First-principles data

With SevenNet-l3i5 (machine-learned potential), we obtain for Ag1 Na1 Pb1 Se2 in No. 13 a θ$_D$ from elastic constants of 126.2 K.
Calculations on Au1 Ga1 Ti1 Zn1 in No. 2 with r2SCAN yield a θ$_D$ from elastic constants of 323.8 K.
Calculations on Al4 As1 Ga1 P4 in No. 8 with PET-OMat-S (machine-learned potential) yield a θ$_D$ from elastic constants of 470.1 K.
With PBEsol, we obtain for La2 Pd2 Rh1 Sn3 Y1 in No. 38 a θ$_D$ from elastic constants of 263.5 K.
Calculations on MgHg2Zn2Te5 in I-4m2 with PBEsol yield a θ$_D$ from elastic constants of 170.6 K.
Calculations on Ge2 Hf2 Nb1 Ta1 in No. 71 with PBEsol yield a θ$_D$ from elastic constants of 302.0 K.
With HSE06, we obtain for Ba1 O6 Sr2 Zn3 in No. 5 a θ$_D$ from elastic constants of 344.4 K.
Calculations on Bi1 S1 Sc2 in No. 12 with r2SCAN yield a θ$_D$ from elastic constants of 328.0 K.
With PBEsol, we obtain for Al1 Pt5 Zn2 in No. 55 a θ$_D$ from elastic constants of 282.4 K.
With r2SCAN, we obtain for Mg6TeSe5 in C2/m a θ$_D$ from elastic constants of 375.0 K.
With SevenNet-l3i5 (machine-learned potential), we obtain for Nb2 O6 Sn1 in No. 12 a θ$_D$ from elastic constants of 367.5 K.
Calculations on Ni1 Pd1 Tl12 in No. 139 with MACE-MPA-0 (machine-learned potential) yield a θ$_D$ from elastic constants of 82.78 K.
Calculations on Y2Sc8AlGaN12 in Cm with PBEsol (remark: doubtful: it relaxed to a cell whose proportions differ from the given one's by over 8%) yield a θ$_D$ from elastic constants of 770.7 K.
With PBEsol, we obtain for Rb3TiCl6 in R-3 a θ$_D$ from elastic constants of 129.1 K.
Calculations on Bi1 Sc2 Te1 in No. 12 with r2SCAN yield a θ$_D$ from elastic constants of 259.3 K.
With PBEsol, we obtain for In2 Mg1 Sr8 in No. 71 a θ$_D$ from elastic constants of 175.2 K.
Calculations on C1 Si1 in No. 136 with N12 yield a θ$_D$ from elastic constants of 1044 K. When C1 Si1 (phase not stated) is measured, the Debye temperature is 1200 K (298 K).
With PBEsol, we obtain for CdZn3S3Te in Cm a θ$_D$ from elastic constants of 262.8 K.
With r2SCAN, we obtain for Cr1 Fe1 Si1 V1 in No. 216 (remark: doubtful) a θ$_D$ from elastic constants of 642.7 K.
Calculations on Nb5 Pt1 in No. 2 with PBEsol yield a θ$_D$ from elastic constants of 322.5 K.
Calculations on K2MgSnTe4 in I-42m with PBEsol yield a θ$_D$ from elastic constants of 162.9 K.
With PBEsol, we obtain for P2 Ti1 W1 in No. 164 a θ$_D$ from elastic constants of 537.2 K.
With r2SCAN, we obtain for Al2 Cu1 P1 Se2 in No. 22 a θ$_D$ from elastic constants of 362.5 K.
Calculations on As3 Bi1 Ir4 S4 in No. 146 with HSE06 yield a θ$_D$ from elastic constants of 414.9 K.
With PBEsol, we obtain for Ta4Nb2C5 in C2/m a θ$_D$ from elastic constants of 558.7 K.
With PET-MAD-S 1.6 (machine-learned potential), we obtain for Hf2ZrIn4 in P4/mbm a θ$_D$ from elastic constants of 256.1 K.
With PBEsol, we obtain for In1 Ti5 in No. 38 a θ$_D$ from elastic constants of 285.9 K.
Calculations on Br4 Fr1 K2 Rb1 in No. 10 with PBEsol yield a θ$_D$ from elastic constants of 132.6 K.
Calculations on Ag3 Cu1 In4 Te8 in No. 160 with PET-MAD-S 1.6 (machine-learned potential) yield a θ$_D$ from elastic constants of 147.9 K.
With PBEsol, we obtain for Ag2 Ca1 S2 in No. 164 a θ$_D$ from elastic constants of 292.4 K.
With HSE06, we obtain for Ca1 O6 Pb1 Sr1 Zr1 in No. 146 a θ$_D$ from elastic constants of 458.5 K.
Calculations on ordered AlSb$_{0.5}$P$_{0.5}$ in No. 115 with optB88-vdW yield a θ$_D$ from elastic constants of 370.4 K.